Computed values

| formula | case | method | average clamped static dielectric constant | lowest principal clamped static permittivity ε^S | intermediate principal static dielectric constant at constant strain | largest principal static dielectric constant at fixed strain |
|---|---|---|---|---|---|---|
| Bi-substituted m-phase HfO2 (P21/c) with a Bi cation fraction of 6.25% and a compensating O-vacancy fraction of 1.56% | fully relaxed, single Hf30Bi2O63 SQS | r²SCAN | 18.5 | 15.6 | 19.5 | 20.6 |